Simulation summary

An O atom (bonded to 2 In and 1 Zn at 1.97 to 2.06 Å) in amorphous InGaZnO4 of low density (5.24 g/cm³) (defect-free, quenched sample 2) was studied in r2SCAN with semicore states (remark: such values missed their lab check; a learned potential made the glass), where its ¹⁷O C_Q equals 4.98 MHz.
An O atom (bonded to 2 Ga and 1 Zn; 2.87 Å from the defect) at interstitial H (charge -1; as H on metal; nearest metals Ga at 1.6 Å, In at 2.5 Å, Zn at 3.3 Å, Zn at 3.3 Å and In at 3.3 Å) in amorphous In-Ga-Zn oxide (In:Ga:Zn = 2:2:1) was studied in LAK on r2SCAN geometries (remark: such values missed their lab check; a learned potential made the glass; usually not the lowest form at this charge), where its ¹⁷O C_Q equals -3.47 MHz.
Within PBEsol ΔSCF on r2SCAN+rVV10 geometries, a C atom (in CH3In; bonded to 3 H and In) of reacted InMe3 (split into CH3In (on Ru) and 2 × CH3 (on Ru)) on Ru(0001) with one hcp-bound O atom per four top-layer Ru atoms (2×2 periodicity) (coverage 0.99 × 10¹⁴ cm⁻²) (remark: its lab check passed, but had no case like this; other products may be lower) is found to have a C 1s core-electron binding energy (CEBE) from EF on a scale anchored to one measured line of 283.86 eV.
Sc-substituted m-phase ZrO2 (P21/c) with a Sc cation fraction of 18.8% and a compensating O-vacancy fraction of 4.69% (zero pressure, one Zr26Sc6O61 SQS) was studied in DFT (LDA) (remark: not checked against measurements), where its shortest axis of the pseudocubic unit cell equals 5.106 Å, its bpc (apc ≤ bpc ≤ cpc) equals 5.140 Å and its longest edge of the pseudocubic cell equals 5.233 Å.
Within r2SCAN+rVV10, the reaction O-H* + Si2Cl6 → O-Si(SiCl3)Cl2* + HCl (first ligand exchange; SiCl3 = trichlorosilyl) on amorphous SiO2 surface with an OH density of 4.1 nm⁻² (A = 1.45 nm² per surface cell) (remark: not checked against measurements; one patch of a glass that a learned potential made) is found to have a pre-reaction adsorption energy, negative when bound of -0.77 eV, a ΔE_rxn from the separated reactants to the separated products of -0.55 eV, an energy of the separated products relative to the separated reactants, at the best site found of -0.67 eV, a reaction energy to the adsorbed product state, referenced to the separated reactants, before desorption of -0.94 eV and a product desorption energy of 0.39 eV.
an isolated Ir adatom at an Al-alloyed B-type step edge on Ir(111) (Al in alternate edge sites) was studied in transition-state theory on PBEsol with r2SCAN+rVV10's prefactor (remark: the same calculation in r2SCAN+rVV10 missed its lab check on barriers; the adatom is metastable, as it's lower once it enters or rearranges the surface; the added element's arrangement is assumed), where its downhill hop rate across the step edge, per path, 25 °C equals 0.0082 s⁻¹, its downhill hop rate across the step edge, per path, 100 °C equals 6.5 s⁻¹, its downhill hop rate across the step edge, per path, 250 °C equals 13000 s⁻¹ and its downhill hop rate across the step edge, per path, 400 °C equals 890000 s⁻¹.
hexafluoroacetylacetone (enol) adsorbed on Si(100)-(2×1), with one OH and one H on each dimer, and every OH on the same side of the row (coverage 0.85 per nm², reacted: 1 of its O on 1 Si, 1 of its C on 1 Si, inserted into a surface bond, and in the adsorbate 1 O-H bond opened and 1 O-H bond formed, and in the surface 1 Si-Si bond opened) was studied in r2SCAN+rVV10 (remark: not checked against measurements; other products may be lower), where its reaction energy for chemisorption from the gas, with reaction at the surface (negative = exothermic) equals -1.58 eV.
Within r2SCAN+rVV10, the reaction O-H* + Hf(OtBu)4 → O-Hf(OtBu)3* + tBuOH (Hf(OtBu)4 = tetrakis(tert-butoxo)hafnium) on amorphous HfO2 surface with an OH density of 6.7 nm⁻² (A = 2.39 nm² per cell) (remark: includes a surface proton's move; one patch of a glass that a learned potential made) is found to have a d(Hf–O) of the new bond in the product of 2.17 Å.